Task: estimate the DFT-LDA result for Mo₄NbTa₃ in P4/mmm, tetragonal.
Answer: DOS within ~0.2 eV of EF 0.654 states/eV per atom

Q: What does DFT-LDA give for Mn₆CN₂ in P3̄1m, trigonal (at 10 GPa)?
A: The DOS within ~0.2 eV of EF is 1.432 states/eV per atom, the degree of spin polarisation around EF is 1.66 % and the maximum local spin moment is 0.396 μB.

Q: What does DFT-LDA give for NiCo2Ge2 in P4/mbm (at 5 GPa)?
A: The DOS within ~0.2 eV of EF is 0.679 states/eV per atom.

Task: estimate the r2SCAN meta-GGA result for Sc3C2 in R-3m (at 10 GPa).
Answer: DOS within ~0.2 eV of EF 0.366 states/eV per atom